Al2AuGaLa (#44)
functional: mBEEF
remark: doubtful: it includes the strain energy of another functional's geometry
E_form: -0.79 eV per atom